Calculated properties

Formula  Space group  Case  Functional  Remark  Result
sapphire (Al2O3)  -  Cl substitutional on O complexed with a Hf substitutional on Al  DFT-r2SCAN  -  lowest calculated energy vs. the NN pair (charge +2, separation 3.22 Å) -0.25 eV; lowest calculated energy vs. the NN pair (charge +2, separation 3.43 Å) -0.23 eV; lowest calculated energy vs. the NN pair (charge +2, separation 3.56 Å) -0.11 eV; lowest calculated energy vs. the NN pair (charge +2, separation 3.86 Å) -0.06 eV; lowest calculated energy vs. the NN pair (charge +2, separation 4.16 Å) -0.05 eV; lowest calculated energy vs. the NN pair (charge +2, separation 4.33 Å) -0.08 eV
Pb (111) in contact with SiO2 (0001) (quartz type)  -  -  r²SCAN+rVV10  -  interfacial spacing d 3.40 Å
Hf2Fe7  C2/m  -  DFT-r2SCAN  -  B_0 150 GPa
Mg2Ni3IrSi4  P-4m2, tetragonal  -  DFT-r2SCAN  -  EFG V_zz (Ir) 8.44 ×10²¹ V/m²; η_Q(Ir) 0.00
La2Pt2In  Cmmm, orthorhombic  -  DFT-r2SCAN  -  EFG V_zz (Pt) 37.4 ×10²¹ V/m²; η_Q(Pt) 0.97
MgCN2  P63/mmc, hexagonal  evaluated at temperature T = 300 K  DFT-r2SCAN  -  median mean free path of heat carriers 26 nm; median lifetime of heat-carrying phonons 4.6 ps
PdAg4Au  C2/m, monoclinic  gold-197 Mössbauer spectra  DFT-r2SCAN  -  electric quadrupole splitting at the gold nucleus -0.90 mm/s; EFG V_zz (Au) -8.44 ×10²¹ V/m²; η_Q(Au) 0.19
anatase TiO2  I41/amd, tetragonal  Cl substitutional on O  DFT-HSE06  further charges may be stable  donor level (+/0) above E_v 3.67 eV
Bi2Sb2S3  R-3m  -  r²SCAN + spin-orbit coupling  The undoped crystal's own electrons and holes change the coefficient by 10 μV/K or more up to 10¹⁸ per cm³ at 300 K, up to 10²⁰ at 600 K and up to 10²⁰ at 900 K, and the second set's often at heavier doping and lower temperature too. Those values, of which some even have their sign reversed, hang on the gap, and on giving electrons and holes the same relaxation time. r2SCAN usually makes a gap too narrow. HSE06 gives these bands a gap of 0.20 eV  thermoelectric power of the undoped crystal parallel to the c axis at 300 K 1 uV/K
MgBeS2  Cm, monoclinic  -  DFT-r2SCAN  signs depend on the cell's orientation  second-harmonic generation coefficient d32 -0.82 pm/V
BaNbO3  P63/mmc, hexagonal  electrons as charge carriers  r²SCAN + spin-orbit coupling  The undoped crystal's own electrons and holes change the coefficient by 10 μV/K or more up to 10¹⁹ per cm³ at 300 K, up to 10²⁰ at 600 K and up to 10²¹ at 900 K, and the second set's often at heavier doping and lower temperature too. Those values, of which some even have their sign reversed, hang on the gap, and on giving electrons and holes the same relaxation time. r2SCAN usually makes a gap too narrow. HSE06 gives these bands a gap of 0.84 eV  highest power factor normalised by the relaxation time at 300 K with a Seebeck coefficient of magnitude no less than 100 microvolts per K 8.5 ×10¹⁰ W/(m K² s)
MnNi2Pt  P4/mmm, tetragonal  -  r²SCAN + spin-orbit coupling  -  manganese orbital moment m_orb for S ∥ c 0.026 μ_B; platinum orbital moment m_orb for S ∥ c 0.030 μ_B; orbital contribution to the Mn magnetic moment with spins oriented along the a axis 0.016 μ_B; orbital contribution to the Ni magnetic moment with spins oriented along the a axis 0.023 μ_B; orbital contribution to the Pt magnetic moment with spins oriented along the a axis 0.068 μ_B
BaSrIr2Si2  P4mm, tetragonal  iridium-193 Mössbauer spectra  r²SCAN+rVV10  -  electric quadrupole splitting at the iridium nucleus 1.67 mm/s; EFG V_zz (Ir) 10.8 ×10²¹ V/m²; η_Q(Ir) 0.12
ZrFe2 on AlGaN2(10-10)  -  -  DFT-r2SCAN  -  interface energy 0.74 J/m2
P21/c La2SiO5(100) on P3221 SiO2(01-11)  -  -  r²SCAN+rVV10  -  work of separation W_sep 1.07 J/m2; interface dipole potential -0.95 eV
IrZnGa2  Cmcm, orthorhombic  -  DFT-r2SCAN  -  EFG V_zz (Ir) 20.7 ×10²¹ V/m²; η_Q(Ir) 0.57; size of the Ir NMR quadrupolar coupling C_Q 408 MHz; highest nuclear quadrupole resonance frequency of iridium 215 MHz